First-principles data

Calculations on MgCd₃Se₄ (space group P3m1, No. 156) with DFT-r2SCAN yield a volume of 28.2 A^3/atom.
Calculations on Cd2Zn2Se3Te (space group C2) with Stillinger-Weber (force field) yield a volume of 26.6 A^3/atom.